Crystal  Space group  System  Theory  Remark  Result
Ir2Pt2Cu3  C2/m  -  DFT (r2SCAN)  -  density of states within about 0.2 eV of the Fermi level 0.883 states/eV per atom
HfPt2Se5Te  P3m1, No. 156  -  r2SCAN+rVV10  doubtful: the average over energy may be far from the value at the Fermi level itself, and can even change the other way  density of states within about 0.2 eV of the Fermi level 0.104 states/eV per atom
Cu7Cd  Fm-3m, No. 225  -  optB88-vdW  -  volume 13.0 Å³ per atom
TiCoNiAl  F-43m, No. 216  -  MVS  doubtful  net magnetic moment 0.48 μB per atom
Al5PAs3Sb  Imm2  -  optB86b-vdW  doubtful  mean electron effective mass 0.36 electron masses
Nd2ScNO3  I4mm, No. 107  -  DFT (PBEsol)  -  formation energy -2.87 eV per atom
C6H8O5  P2/c, No. 13  external pressure of 1 GPa  rVV10  -  computed band gap 2.67 eV
Rb3Cs3Cd6AsP5  P31m, No. 157  [1-100] axis strained uniaxially by -1.5%  DFT (PBEsol)  -  energy relative to the unstrained cell 1.632 meV/atom; uniaxial stress, positive in tension -1.126 GPa
LaInSe2  Pm, No. 6  -  DFT (PBEsol)  -  mean distance from the In site to its 3 nearest neighbours 2.891 Å
AgAu2Fe4  Cmmm, No. 65  -  EAM (force field)  -  lowest optical phonon at the zone centre (negative if imaginary) 19.40 cm⁻¹
UPd2Pb2  I4/mmm  -  DFT (r2SCAN)  -  net magnetic moment 0.00 μB per atom
Hg2Mn3Se4Te  Imm2, No. 44  -  hybrid DFT (HSE06)  -  largest spin moment on one atom 4.557 μB